| Formula | Space group | Case | Functional | Remark | Result |
|---|---|---|---|---|---|
| bare Rh(111) | - | surface Rh atom (bonded to 9 Rh, and to N of the adsorbate; 0.1 Å above the adsorbate-free surface's top heavy atom; one of 2 alike) beside the adsorbed product of the step NH2* → NH* + H* (earlier: NH2 is adsorbed alone), coverage 1.01 per nm² | RPBE ΔSCF on r²SCAN+rVV10 geometries | the product may have lower forms | binding energy of the Rh 3d5/2 photoemission line (zero at the Fermi level, calibrated using one measured line) 307.15 eV; binding energy offset of the rhodium 3d5/2 photoemission peak from the substrate's own peak -0.07 eV |
| an O dangling bond (backed by one Ge) near the interface of GeO2 on Ge(111) | - | 5.3 Å into the amorphous GeO2 from interface 2 | HSE06 hybrid DFT | one site in one model | net spin magnetic moment in charge state -1 0.00 μ_B; d(O–Ge), shortest bond of the O atom, q = -1 1.741 Å; intrinsic atomic orbital charge, O atom, q = -1 -0.86 e |
| bilayer of ZrSSe (S-Zr-Se from the bottom) in AbC BcA stacking | - | stacking sequence read from the bottom up, capital letters denote anions | rev-vdW-DF2 | not checked against measurements; sensitive to the choice of valence shells | interlayer sliding energy measured from the AbC AbC registry 31.83 meV per unit cell; perpendicular distance between facing atomic planes of neighbouring layers 3.110 Å |
| alpha-quartz SiO2 | P3221 | zirconium–fluorine defect pair (Zr_Si–F_i), charge 0, spin 1/2, about C1 symmetry, nucleus: O with 1 Si at 1.67 Å and 1 Zr at 2.16 Å, with the most spin | r²SCAN on HSE06 geometries | in a test radical the isotropic part was over 25% off the all-electron value | isotropic part of the ¹⁷O hyperfine tensor -85.4 MHz; anisotropic ¹⁷O hyperfine coupling constant b (A∥ = a + 2b) -114 MHz |
| silicon (100)-(2×1) surface with one NH2 group and one hydrogen atom per dimer and the groups lined up on one side of the row | - | band of the bend of NH bonded to two Si (the lower in wavenumber of 2 such; one mode per cell) at the reacting site after the step N-H* + SiMe3(NMe2) → N-SiMe3* + HNMe2, in-plane cell area of 1.2 nm² | r²SCAN+rVV10 | not checked against measurements; the product may have lower forms | I_IR per cell (E ⊥ surface) 4.7 km/mol |
| bare monoclinic HfO2(-111) | - | C atom (bonded to 3 H and N; C-N 1.45 Å; one of 9 alike) of intact adsorbed Ta(NMe2)5, coverage 0.76 per nm² | r²SCAN+rVV10 | partly dissociated, with a bond stretched by over 18% | smallest bond length d(C–H) 1.08 Å; C-H bond length (max) 1.10 Å; height above the topmost non-hydrogen atom of the adsorbate-free surface 4.5 Å |
| amorphous Ga-Zn oxide (Ga:Zn = 5:1) | - | O atom (of a hydroxyl; neighbours Ga at 1.90 Å (which has 4 O), Ga at 1.90 Å (4 O); H at 0.969 Å; 0.97 Å from the defect) at interstitial H (charge +1; as a hydroxyl; nearest metals Ga at 2.5 Å, Ga at 2.5 Å, Ga at 2.8 Å, Zn at 3.1 Å and Zn at 3.3 Å) | LAK on r²SCAN geometries | such values missed their lab check; a learned potential made the glass | oxygen-17 quadrupolar coupling C_Q 7.41 MHz; η (EFG) 0.78 |
| the reaction H2O* → OH* + H* on Mo(321) precovered with 3.6 N(CH3)2 per nm² | - | 1.11 nm² cell | r²SCAN+rVV10//rev-vdW-DF2 | the same calculation in rev-vdW-DF2 missed its lab check on clean surfaces' barriers; any barrier to entering the layer is left out | E_TS − E(gas-phase reactant) -0.31 eV |
| [TaO(C9H6NO)(OH)3]⁻(aq) | - | distorted octahedral, singlet, ligand bound by 1 phenolic O and 1 ring N; ligand, in any protonation state: 8-hydroxyquinolinate | B3LYP-D4/C-PCM with no outer waters | - | harmonic frequency of the highest-energy normal mode 3828 cm⁻¹ |
| the gas-phase abstraction Sb(N(CH3)2)3 + Cl → Sb(CH3NCH2)(N(CH3)2)2 + HCl | - | - | ωB97M-V//ωB97X-D3(BJ) | - | ΔH_rxn at 298 K -56.7 kJ/mol; ΔG of reaction at 100 °C and 1 bar -70.4 kJ/mol; ΔG of reaction at 200 °C and 1 bar -74.3 kJ/mol; ΔG of reaction at 300 °C and 1 bar -78.4 kJ/mol; ΔG of reaction at 400 °C and 1 bar -82.5 kJ/mol |
| amorphous Si3N4 with 4.3 NH2 and 4.3 NH per nm² | - | etch step (*N)3Si(NH2) + HF(g) + HF(g) → (*N)2SiF(NH2) + *NH + HF(g) (HF breaking the Si-N back bond, with a second HF as the proton's relay), initial Si site coordination: 4 N at 1.73/1.73/1.79/1.79 Å, A_cell = 1.16 nm² | transition-state theory on rev-vdW-DF2//r²SCAN+rVV10 | r2SCAN+rVV10 missed its lab check on barriers; a higher saddle may lie on the way; its edge-sharing tetrahedra may be unusually reactive; one patch of a glass that a learned potential made; one site of one small amorphous model; the saddle may be that of another motion; the surface is metastable, as it has a lower form; this method's largest rise lies between other states | base-10 logarithm of the forward rate constant in s⁻¹ at 25 °C, with the adsorbed state as the initial state -0.5; base-10 logarithm of the forward rate constant in s⁻¹ at 250 °C, with the adsorbed state as the initial state 5.1; base-10 logarithm of the forward rate constant in s⁻¹ at 600 °C, with the adsorbed state as the initial state 8.1 |
| PtSi | Pnma | free-standing wire, 0.98 nm across and running along [100],, 28 atoms per unit cell, composition Pt14Si14, T = 300 K, transport along the wire axis | r2SCAN meta-GGA | not checked against measurements; partly reconstructed from the ideal cut | Sharvin conductance 3.11 G₀; ballistic conductance per unit cross-sectional area 0.320 ×10¹⁵ S/m²; (G_bal/A)/(G_bal/A)_bulk 0.702; conductivity normalised by its bulk value at the same constant τ 0.398 |
| amorphous Ga-Zn mixed oxide with a molar Ga-to-Zn ratio of 1:2 | - | O atom (bonded to 1 Ga and 3 Zn at 1.88 to 2.02 Å), non-defective cell, melt-quench realization 6 | HSE06 on r²SCAN geometries | such values missed their lab check; a learned potential made the glass | oxygen-17 quadrupolar coupling C_Q 2.15 MHz |
| Nb2N | P-31m | vacancy-mediated magnesium diffusion, replacing niobium, with a niobium-site vacancy as its partner | RPBE on r²SCAN geometries | not checked against measurements; activation energies built on it missed their lab check | E_m in the (001) plane 3.11 eV; E_m (3D), upper bound 3.58 eV; highest transition-state energy among the impurity hops, referenced to the ground-state impurity–vacancy complex 1.41 eV |
| amorphous InGaZnO4 surface model (OH coverage = 6.9 nm⁻²) | - | those unreacted O-H bonds that were held in place (2 per cell) around the step O-HfCl3* + H2O → O-HfCl2(OH)* + HCl (earlier: HfCl4 binds at O-H and loses Cl as HCl), in-plane cell area of 1.2 nm² | finite-field PBEsol | not checked against measurements; one small patch, and a learned potential made the glass; other bonds also changed, which the equation doesn't show; each bond is taken as a local mode | total IR intensity of their stretching modes before the reaction step (electric field normal to the surface) 33 km/mol |
| wurtzite ZnO | P63mc | Na on Zn's site next to S on O's site, charge 0, spin 1/2, about C3v symmetry, nucleus: Zn with 4 O at 1.94 to 2.01 Å, 5.04 Å from the atom with the most spin, mean of 3 alike | DD-PBE0 on HSE06 geometries | this charge is never the stable one | quadrupole coupling constant of ⁶⁷Zn 5.36 MHz; net spin within the atom's Voronoi cell 0.002 electrons |
| bare TiN(100) surface | - | surface Ti atom (bonded to 5 N, and to S of the adsorbate; 0.4 Å above the adsorbate-free surface's top heavy atom) beside adsorbed atomic S, adsorption density 0.86 nm⁻² | RPBE ΔSCF on r²SCAN+rVV10 geometries | its lab check passed, but had no case like this; its calibration, in a metal, may not carry over; a bond of the surface opens | binding energy of the Ti 2p3/2 photoemission line (zero at the Fermi level, calibrated using one measured line) 455.12 eV |
| gaseous AlMe(OEt) | - | name: ethoxo(methyl)aluminium | G0W0@ωB97X-D3(BJ)//ωB97X-D3(BJ) | not checked against measurements | E_B of occupied level 7 (numbered from the HOMO, degenerate levels grouped) 13.7 eV; E_B of occupied level 8 (numbered from the HOMO, degenerate levels grouped) 13.9 eV; E_B of occupied level 9 (numbered from the HOMO, degenerate levels grouped) 14.4 eV; E_B of occupied level 10 (numbered from the HOMO, degenerate levels grouped) 15.9 eV; E_B of occupied level 11 (numbered from the HOMO, degenerate levels grouped) 16.4 eV; E_B of occupied level 12 (numbered from the HOMO, degenerate levels grouped) 20.3 eV |
| RhAl | Pm-3m | W migration by the vacancy mechanism, on Al's site, paired with a vacancy of Al, rich limits set by the pure elements or spontaneous vacancies, ignoring other compounds | optB86b-vdW on r²SCAN geometries | the same calculation in r2SCAN missed its lab check; diffusion in real samples may be far faster | activation energy of diffusion with equilibrium vacancies, Rh-rich 3.11 eV; activation energy of diffusion with equilibrium vacancies, Al-rich 4.84 eV |
| clean monoclinic ZrO2(-111) slab | - | N atom (bonded to 2 C and Zr; one of 2 alike) of intact adsorbed Zr(NMe2)4, adsorption density 0.75 nm⁻² | r²SCAN ΔSCF on r²SCAN+rVV10 geometries | not checked against measurements; at best metastable, as a reacted form is lower | N 1s binding energy shift with respect to N bound to 2 C and one Zr in gas-phase TDMAZr -0.55 eV; N 1s core-level shift excluding final-state screening (vs. N coordinated to 2 C and one Zr in Zr(NMe2)4 gas) 0.42 eV; final-state (screening) part of the N 1s shift relative to N bonded to 2 C and Zr in gaseous Zr(NMe2)4 -0.97 eV |
| reaction Ir(C2H4)2(acac)* → Ir(CH3C(O)CC(CH3)O)(C2H4)2* + H* on Ir(111) precovered with 6.2 CH3 per nm² | - | 1.61 nm² cell, acac: acetylacetonate | optB88-vdW//rev-vdW-DF2 | the same calculation in rev-vdW-DF2 missed its lab check on clean surfaces' barriers; it binds differently on the clean surface | E_TS(covered) − E_TS(clean), both relative to the gas phase 2.41 eV |
| clean a-Al2O3 surface | - | etch step NF3(g) → 2 F (each on 1 Al) + NF (on 2 Al and 2 O), with the surface's Al-O formed, and Al-O parted (NF3 breaking its N-F bond), simulation cell of 1.11 nm² | r²SCAN+rVV10 | not checked against measurements; one patch of a glass that a learned potential made | adsorption energy E_ads before reaction (negative = exothermic) -0.50 eV; reaction energy ΔE_r (product relative to isolated reactants) -4.21 eV |
| wurtzite AlN with Sr on 8.33% of the cation sites and Si on 8.33% of the cation sites | - | stress-free, one quasi-random Al40Sr4Si4N48 cell, uniform polarization reversal through the layered hexagonal structure | HSE06 on r²SCAN+rVV10 geometries | not checked against measurements | switching barrier E_b 313.9 meV per formula unit |
| reaction CO* → C* + O* on Si-terminated tetragonal WSi2(112) precovered with 14.5 Si per nm² | - | in-plane cell area 1.24 nm² | optB88-vdW//rev-vdW-DF2 | not checked against measurements; the surface itself rearranges; the layer rearranges into a lower form than its reference; an adsorbed state may be short-lived; the search may have missed a lower arrangement of the layer | ΔE_r (each adsorbed species calculated separately) -2.38 eV |
| single Sn atom adsorbed on Hf(0001) | - | - | RPBE | the same calculation in r2SCAN+rVV10 missed its lab check on metal adatoms; the slab's magnetism may be an artefact | adatom adsorption energy, E_ads = E(slab+atom) − E(slab) − E(atom) -3.645 eV |
| wurtzite AlN | P63mc | sodium on the aluminum site (Na_Al), charge 0, spin 1, about Cs symmetry, nucleus: N with 4 Al at 1.87 to 1.90 Å, 2.85 Å from the atom with the most spin, mean of 2 alike | DD-PBE0 on HSE06 geometries | - | ¹⁴N isotropic hyperfine coupling constant 1.79 MHz; dipolar hyperfine coupling T of ¹⁴N (A∥ = A_iso + 2T) 1.47 MHz; ¹⁴N NQCC -0.08 MHz; net spin within the atom's Voronoi cell 0.050 electrons |
| clean (001)-oriented C54 TiSi2 surface | - | surface Si atom (bonded to 4 Ti and Si, and to Ti of the adsorbate; 0.1 Å above the adsorbate-free surface's top heavy atom) beside reacted TiCp(NMe2)3 (split into C6H18N3Ti (on Si and Ti) and C5H5 (on Ti)), adsorption density 0.64 nm⁻² | r²SCAN ΔSCF on r²SCAN+rVV10 geometries | its lab check passed, but had no case like this; the thin slab distorts; the surface is metastable, as it has a lower form; other products may be lower | binding energy of the Si 2p3/2 photoemission line (zero at the Fermi level, calibrated using one measured line) 99.01 eV; binding energy offset of the silicon 2p3/2 photoemission peak from the substrate's own peak 0.03 eV; initial-state part of BE(Si 2p3/2) − BE(substrate Si 2p3/2) 0.13 eV; final-state contribution to the Si 2p3/2 core-level shift relative to the substrate peak -0.10 eV |
| rutile TiO2 with 1 Y for Ti and 1 Cl for O in 16 formula units | - | lowest arrangement found, stress-free, space group Cm | r²SCAN+rVV10 | not checked against measurements; the rutile cell can't hold a distortion that may lower it | mean Ti–X distance (X = bonded atom) 1.938 Å; shortest bond distance involving titanium 1.781 Å; effective coordination number of Ti 5.4; largest deviation of Ti from its ideal lattice site 0.45 Å; mean Y–X distance (X = bonded atom) 2.207 Å; shortest bond distance involving yttrium 2.183 Å |
| alpha-GaN | - | manganese–vacancy defect pair (Mn_Ga–V_Ga), charge -3, spin 2, about Cs symmetry, nucleus: Mn with 4 N at 1.83 to 2.07 Å, part of the defect and with the most spin | HSE06 hybrid DFT | transition-metal guests' couplings missed their lab check; may be spin-contaminated; the orbital term is left out, and may be large | manganese-55 hyperfine tensor eigenvalue closest to zero -85.2 MHz; intermediate-magnitude principal value of the ⁵⁵Mn hyperfine tensor -85.8 MHz; ⁵⁵Mn principal hyperfine coupling constant (largest in magnitude) -143 MHz; core-polarization (CP) term of the ⁵⁵Mn isotropic HFCC -245 MHz |
| Ti3SiC2 | P63/mmc | interstitial iridium atom (Ir_i) | optB86b-vdW on r²SCAN geometries | not checked against measurements | E_sol(Ir) vs. bulk Ir 0.40 eV |
| conversion of adsorbed N2H4 to adsorbed NH2NH plus adsorbed hydrogen on Ru(0001) covered beforehand by 1.3 hfac per nm² | - | 1.59 nm² cell, hfac: hexafluoroacetylacetonate | rev-vdW-DF2 | this method missed its lab check on clean surfaces' barriers; the clean surface's cell may differ in width | E_TS(covered) − E_TS(clean), both relative to the gas phase -0.42 eV |
| O vacancy with added H and Cl near the interface of SiO2 on Si(001) (model 2) | - | 0.8 Å on the silicon side of interface no. 1 | HSE06 hybrid DFT | one site in one model; a metastable level; this method missed its lab check | +2/+1 CTL with respect to the VBM of Si 0.22 eV |